Computed values

When H in W doped with 100 ppm Hf at T = 315 °C is calculated with PBE with harmonic transition-state theory and trapping, the log₁₀[D_app/(m² s⁻¹)] is -8.405 and the log₁₀ of the gas permeability in mol/(m·s·Pa^(1/2)) is -17.25. When H in Al doped with 1000 ppm Y at T = 150 °C is calculated with PBE with harmonic transition-state theory and trapping, the log₁₀[D_app/(m² s⁻¹)] is -9.137. When H in Rh with 100 ppm Pd at 135 °C and +1.5 GPa is calculated with PBE with harmonic transition-state theory and trapping (remark: positive pressure is hydrostatic tension), the log₁₀[D_app/(m² s⁻¹)] is -12.15 and the log₁₀ of the gas permeability in mol/(m·s·Pa^(1/2)) is -14.91. We ran PBE with harmonic transition-state theory and trapping on dissolved hydrogen in rhodium containing 10 parts per million copper and held at 145 °C and +0.7 GPa (remark: positive pressure is hydrostatic tension) and found that its log₁₀[D_app/(m² s⁻¹)] is -12.09 and its log₁₀ of the gas permeability in mol/(m·s·Pa^(1/2)) is -14.95. We ran PBE with harmonic transition-state theory and trapping on H in Rh with 220 ppm Ir at 165 °C and found that its log₁₀[D_app/(m² s⁻¹)] is -11.89 and its log₁₀ of the gas permeability in mol/(m·s·Pa^(1/2)) is -14.79.